Within transition-state theory on rev-vdW-DF2//r²SCAN+rVV10, the reaction O-SiCl3* + OH → O-SiCl2(OH)* + Cl (ligand's substitution by a radical; following O-H* + SiCl4 → O-SiCl3* + HCl; the grafted Si is bonded to one O of the surface) on (101)-oriented alpha-cristobalite SiO2 with a silanol number of 4.9 OH/nm2 (all single silanols) (lateral cell size 1.63 nm²) (remark: not checked against measurements; a barrierless path may exist; a lower path may exist) is found to have a log10 reaction rate (s⁻¹ per free site, from the gas, 1 Torr, 200 °C) of 4.9, a log10 reaction rate (s⁻¹ per free site, from the gas, 1 Torr, 300 °C) of 4.6 and a log10 reaction rate (s⁻¹ per free site, from the gas, 1 Torr, 400 °C) of 4.4.
Within transition-state theory on HSE06-D3(BJ)//r²SCAN+rVV10 with a CCSD(T) cluster correction, the etch step (*Ge)SiH3 + H2O(g) → *GeH + SiH3(OH)(g) (H2O breaking the last Si-Ge back bond) on H/Ge(111) at a coverage of one H on every top-layer Ge atom (1.25 nm² slab model) (remark: r2SCAN+rVV10 missed its lab check on barriers) is found to have a log10 reaction rate (s⁻¹ per free site, from gas, 1 Torr, 25 °C) of -21.1, a log10 reaction rate (s⁻¹ per free site, from gas, 1 Torr, 250 °C) of -11.5 and a log10 reaction rate (s⁻¹ per free site, from gas, 1 Torr, 600 °C) of -6.3.